Calculated properties

[r2SCAN+U] cerium iron oxide (Ce₂FeO₅) (Pnma, No. 62): electrons per atom (filled shells, O 2p) = 4.8, band centre from the valence band top (filled shells, O 2p) = -3.79 eV
[r2SCAN+rVV10] Sr₃Sb₄S₉ (Pna2₁, No. 33): nearest neighbours (Sb–S) = 2.43 Å, nearest neighbours (Sr–S) = 3.01 Å
[DFT-r2SCAN] scandium cobalt phosphide (Sc₂Co₁₂P₇) (P6̄, No. 174): magnetisation = 0.30 T, spin polarisation at Fermi level = 23 %
[r2SCAN+rVV10] rubidium scandium protactinium telluride (Rb₃Sc₃PaTe₈) (R3̄m, No. 166): electron density of states mass = 0.66 m_e, effective density of conduction states at 300 K = 1.3e+19 per cm³, distance to the next conduction band of its spin = 0.03 eV, distance to the conduction bottom of the other spin = 0.06 eV, hole density of states mass = 14 m_e, effective density of valence states at 300 K = 1.3e+21 per cm³